Computed values

| crystal | space group | system | method | remark | transverse orbital magnetoresistance Δρ/ρ (averaged over three axes, with field times mean free path at 100 T nm) [%] | transverse orbital magnetoresistance Δρ/ρ (averaged over three axes, with field times mean free path at 1000 T nm) [%] | longitudinal orbital magnetoresistance Δρ/ρ (averaged over three axes, with field times mean free path at 100 T nm) [%] | longitudinal orbital magnetoresistance Δρ/ρ (averaged over three axes, with field times mean free path at 1000 T nm) [%] |
|---|---|---|---|---|---|---|---|---|
| B4 C4 Nb7 | Immm | r²SCAN geometry, a < b < c setting | r²SCAN+SOC + Boltzmann transport with a constant mean free path | not checked against measurements | 3.5 | 93 | 1.7 | 24 |
| Mg3 Pt1 | P6_3cm | after r2SCAN structural relaxation | r²SCAN + Boltzmann transport with a constant mean free path | not checked against measurements | 10 | 150 | 4.3 | 44 |
| TaS3 | C2/m | r2SCAN structure, axes b < c < a | r²SCAN + Boltzmann transport with a constant mean free path | not checked against measurements; without dispersion, so weakly bound layers or chains may lie too far apart | 2.2 | 110 | 2.2 | 63 |